First-principles data

[GGA-PBEsol] IrRhPt₂ (P3m1), at the lattice parameters of IrRhAl₂: mean nearest-neighbour (NN) spacing = 2.621 Å, avg. 1NN shell distance (Pt site) = 2.728 Å
[GGA-PBEsol] PtAg2 (P-3m1), on the lattice of PtCu2: mean nearest-neighbour (NN) spacing = 2.584 Å, mean bond length between the Ag site and its 12 nearest neighbours = 2.625 Å